First-principles data

Y4Se3S3 (Pmc21); PBEsol; hole mass (harmonic mean over directions) 0.907 m_e; shear modulus (Hill average) 36.24 GPa; Young's modulus (Hill average) 93.48 GPa; Poisson's ratio (Hill average) 0.290; longitudinal speed of sound in a polycrystal 4.885 km/s
Li4OBrI (I4mm); r2SCAN; hole mass (harmonic mean over directions) 2.460 m_e
Au8SF6 (R-3); AK13 (remark: doubtful: the gap is so narrow that the bands may be inverted); hole mass (harmonic mean over directions) 0.924 m_e
WMoO4 (R3m); rVV10; hole mass (harmonic mean over directions) 0.475 m_e; shear modulus (Hill average) 59.54 GPa; Young's modulus (Hill average) 150.9 GPa; elastic constant C11 482.0 GPa; elastic constant C12 166.5 GPa
Cu2SiSe3 (Cmc2_1); PBEsol; hole mass (harmonic mean over directions) 0.597 m_e; shear modulus (Hill average) 30.86 GPa; Young's modulus (Hill average) 81.47 GPa; Poisson's ratio (Hill average) 0.320; longitudinal speed of sound in a polycrystal 4.663 km/s; transverse speed of sound in a polycrystal 2.400 km/s
Li9NSe3 (Pm-3m); TASK; hole mass (harmonic mean over directions) 1.119 m_e
B4PAsSb2 (I-42m); PBEsol; hole mass (harmonic mean over directions) 0.236 m_e; shear modulus (Hill average) 107.7 GPa; Young's modulus (Hill average) 251.3 GPa; elastic constant C11 235.3 GPa; elastic constant C12 69.58 GPa
SrPbHf2O6 (Imm2); PBEsol; hole mass (harmonic mean over directions) 1.795 m_e; shear modulus (Hill average) 80.59 GPa; Young's modulus (Hill average) 208.0 GPa; Poisson's ratio (Hill average) 0.290; longitudinal speed of sound in a polycrystal 5.473 km/s